Computed values

* amorphous HfO2 with 6.7 OH per nm², reaction Si3H8 → SiH2(SiH3)* + SiH3*, 1.19 nm² cell: HSE06-D3(BJ)//r2SCAN+rVV10 (remark: not checked against measurements; one patch of a glass that a learned potential made; other bonds change too) ΔE, separated reactants → adsorbed products -0.80 eV